{"formula": "hydroxylated α-cristobalite SiO2(101) (single silanols, 4.9 OH/nm²)", "case": "reaction Sn-O-H* + SiH3(NiPr2) → Sn-O-SiH3* + HNiPr2 (next cycle's ligand exchange; following O-H* + SnCl4 → O-SnCl3* + HCl and then O-SnCl3* + H2O → O-SnCl2(OH)* + HCl and then O-SnCl2(OH)* + H2O → O-SnCl(OH)2* + HCl and then O-SnCl(OH)2* + H2O → O-Sn(OH)3* + HCl; the grafted Sn is bonded to one O and one OH of the surface), 1.63 nm² supercell", "xc": "RPBE//r²SCAN+rVV10", "remark": "not checked against measurements; the starting surface has a lower form", "E(pre-reaction complex) − E(surface) − E(gas-phase reactant) [eV]": 0.36, "reaction energy at the best site found, after byproduct desorption and relative to the separated reactants [eV]": -0.71}